Computed values

PbSiGe2 (space group P3m1), -1.5% biaxial strain in the (0001) plane; GGA-PBE; unit-cell parameter a 4.136 angstrom; c-axis length 7.152 angstrom; theoretical density 5.964 g/cc; mean nearest-neighbour distance 2.503 angstrom; shortest Pb–neighbor distance in the first coordination shell 2.678 angstrom; longest center-to-vertex distance in the Pb coordination polyhedron 2.787 angstrom
AlTiGeN (space group P-6m2), -2% biaxial strain in the (0001) plane; rev-vdW-DF2; unit-cell parameter a 3.007 angstrom; c-axis length 16.27 angstrom; theoretical density 4.208 g/cc; mean nearest-neighbour distance 2.365 angstrom; shortest Al–neighbor distance in the first coordination shell 2.791 angstrom; longest center-to-vertex distance in the Al coordination polyhedron 3.007 angstrom
Cd4ZnSeS4 (space group Cm); GGA-PBEsol; unit-cell parameter a 13.53 angstrom; b-axis length 4.066 angstrom; c-axis length 10.03 angstrom; theoretical density 4.993 g/cc; mean nearest-neighbour distance 2.453 angstrom; angle between the a and c axes of the conventional cell 119.4 degrees
GeS (space group R3m), -1.5% biaxial strain in the (0001) plane; DFT-LDA; unit-cell parameter a 3.681 angstrom; c-axis length 9.518 angstrom; theoretical density 4.671 g/cc; mean nearest-neighbour distance 2.522 angstrom; shortest S–neighbor distance in the first coordination shell 2.522 angstrom; longest center-to-vertex distance in the S coordination polyhedron 2.794 angstrom; vs measured: unstrained GeS (amorphous): density = 3.31 g/cm³ (freshly precipitated powder)